{"formula": "Sn at the coincidence interface of Rh(111) with Ti-terminated TiN(111)", "case": "one solute atom per 1.00 nm², matched at 16:13 surface cells, rotated by 13.9°, TiN strained by -0.4% and -0.4%", "xc": "RPBE", "remark": "the same calculation in r2SCAN missed its lab check; an idealized interface, with no sites tried inside the TiN; the conductor would break within itself first", "Rice-Wang change in the work of separation per solute atom (negative if embrittling) (solute on the TiN fracture surface) [eV]": -0.16}
{"formula": "Ga at the Σ5 symmetric tilt grain boundary with [001] tilt axis and (310) GB plane in bcc Mo", "case": "one solute per 0.78 nm² of boundary area", "xc": "PBEsol", "remark": "only its sign in r2SCAN was checked against measurements", "Rice-Wang change in the work of separation per solute atom (negative if embrittling) (solute at its most stable site on either fracture surface) [eV]": -1.44}
{"formula": "P occupying Al sites at the coincidence-lattice interface of IrAl(110) against Ta-terminated TaN(0001) (WC structure)", "case": "1 solute per 1.14 nm², 9:16 surface unit cell match, twist angle 5.9°, TaN strain -0.4% and -4.2%", "xc": "RPBE", "remark": "the same calculation in r2SCAN missed its lab check; an idealized interface, with no sites tried inside the TaN; the conductor would break within itself first", "Rice-Wang change in the work of separation per solute atom (negative if embrittling) (solute on the TaN fracture surface) [eV]": -0.48}
{"formula": "zirconium at the coincidence-site-lattice interface between copper (111) and tantalum-terminated rock-salt TaN(111)", "case": "1 solute per 0.72 nm², 13:9 surface unit cell match, twist angle 13.9°, TaN strain -2.3% and -2.3%", "xc": "r2SCAN", "remark": "this method missed its lab check; an idealized interface, with no sites tried inside the TaN; the partner has distorted; the conductor would break within itself first", "Rice-Wang change in the work of separation per solute atom (negative if embrittling) (solute on the TaN fracture surface) [eV]": -0.29, "change in the work of separation per area (solute on the TaN fracture surface) [J/m²]": -0.06}
{"formula": "interfacial Sn in the Ru(0001)/Ti-TiN(111) coincidence interface (Ti-terminated TiN)", "case": "1 solute per 1.01 nm², 16:13 surface unit cell match, twist angle 13.9°, TiN strain 0.3% and 0.3%", "xc": "r2SCAN", "remark": "this method missed its lab check; an idealized interface, with no sites tried inside the TiN; the conductor would break within itself first", "Rice-Wang change in the work of separation per solute atom (negative if embrittling) (solute on the Ru fracture surface) [eV]": -1.73, "change in the work of separation per area (solute on the Ru fracture surface) [J/m²]": -0.27}
{"formula": "Ni at the Rh(111)/N-terminated wurtzite AlN(000-1) coincidence interface", "case": "1 solute per 0.75 nm², 4:3 surface unit cell match, twist angle 30°, AlN strain -0.1% and -0.1%", "xc": "PBEsol", "remark": "the same calculation in r2SCAN missed its lab check; an idealized interface, with no sites tried inside the AlN", "Rice-Wang change in the work of separation per solute atom (negative if embrittling) (solute on the Rh fracture surface) [eV]": 0.28}
{"formula": "B at the Σ5 symmetric tilt grain boundary with [001] tilt axis and (210) GB plane in bcc W", "case": "one solute per 0.90 nm² of boundary area", "xc": "r2SCAN", "remark": "only its sign was checked against measurements; may depend strongly on the coverage; the fracture surfaces are metastable", "Rice-Wang change in the work of separation per solute atom (negative if embrittling) (solute left where the cleavage finds it) [eV]": 0.51, "change in the work of separation per area (solute left where the cleavage finds it) [J/m²]": 0.09}
{"formula": "Ar solute at the Σ3 (111)[1-10] STGB in fcc Cu", "case": "one solute per 0.66 nm² of boundary area", "xc": "RPBE", "remark": "only its sign in r2SCAN was checked against measurements", "Rice-Wang change in the work of separation per solute atom (negative if embrittling) (solute left where the cleavage finds it) [eV]": -5.08}
{"formula": "Ti on the Sc site at the coincidence interface between Al3Sc(111) and N-terminated TiN(111)", "case": "1 solute per 0.87 nm², 1:4 surface unit cell match, twist angle 0°, TiN strain -3.4% and -3.4%", "xc": "r2SCAN", "remark": "this method missed its lab check; an idealized interface, with no sites tried inside the TiN; the conductor would break within itself first", "Rice-Wang change in the work of separation per solute atom (negative if embrittling) (solute on the Al3Sc fracture surface) [eV]": -0.23, "change in the work of separation per area (solute on the Al3Sc fracture surface) [J/m²]": -0.04}
{"formula": "Ni substituting for Al at the Σ3 (111)[1-10] symmetric tilt grain boundary in IrAl with the CsCl structure", "case": "one solute per 0.62 nm² of boundary area", "xc": "RPBE", "remark": "not checked against measurements; the fracture surfaces are metastable", "Rice-Wang change in the work of separation per solute atom (negative if embrittling) (solute at its most stable site on either fracture surface) [eV]": -0.06}
{"formula": "Ru at the Ir(111)/TiN(111) coincidence interface with N-terminated TiN", "case": "1 solute per 1.02 nm², 16:13 surface unit cell match, twist angle 13.9°, TiN strain 0.8% and 0.8%", "xc": "PBEsol", "remark": "the same calculation in r2SCAN missed its lab check; an idealized interface, with no sites tried inside the TiN", "Rice-Wang change in the work of separation per solute atom (negative if embrittling) (solute on the TiN fracture surface) [eV]": 1.31}
{"formula": "Co at the Σ3 (112)[1-10] symmetric tilt grain boundary in fcc Ir", "case": "one solute atom per 0.72 nm²", "xc": "r2SCAN", "remark": "only its sign was checked against measurements", "Rice-Wang change in the work of separation per solute atom (negative if embrittling) (solute at its most stable site on either fracture surface) [eV]": -0.27, "change in the work of separation per area (solute at its most stable site on either fracture surface) [J/m²]": -0.06}
{"formula": "MnP-type NiSi with Ru substituted on Ni sites at the (011) twin boundary", "case": "one solute per 0.66 nm² of boundary area", "xc": "RPBE", "remark": "not checked against measurements", "Rice-Wang change in the work of separation per solute atom (negative if embrittling) (solute at its most stable site on either fracture surface) [eV]": 0.19}
{"formula": "Mo substituting for Cu at the (211) twin boundary in θ-CuAl2", "case": "one solute atom per 0.74 nm²", "xc": "RPBE", "remark": "not checked against measurements; may depend strongly on the coverage", "Rice-Wang change in the work of separation per solute atom (negative if embrittling) (solute left where the cleavage finds it) [eV]": 0.30}
{"formula": "interfacial V in the Mo(110)/Ti-TiN(111) coincidence interface (Ti-terminated TiN)", "case": "1 solute per 0.98 nm², 14:13 surface unit cell match, twist angle 0.8°, TiN strain 0.2% and -2.7%", "xc": "r2SCAN", "remark": "this method missed its lab check; an idealized interface, with no sites tried inside the TiN", "Rice-Wang change in the work of separation per solute atom (negative if embrittling) (solute on the Mo fracture surface) [eV]": -0.14, "change in the work of separation per area (solute on the Mo fracture surface) [J/m²]": -0.02}
{"formula": "interstitial F at the coincidence interface of tetragonal MoSi2(110) with N-terminated wurtzite AlN(000-1)", "case": "1 solute per 0.71 nm², 4:9 surface unit cell match, twist angle 0.1°, AlN strain -2.8% and -3.1%", "xc": "RPBE", "remark": "the same calculation in r2SCAN missed its lab check; an idealized interface, with no sites tried inside the AlN; a lower, rearranged form isn't counted; a lower, rearranged form on a fracture surface isn't counted; the conductor would break within itself first; the fracture surfaces are metastable", "Rice-Wang change in the work of separation per solute atom (negative if embrittling) (solute on the MoSi2 fracture surface) [eV]": -1.24}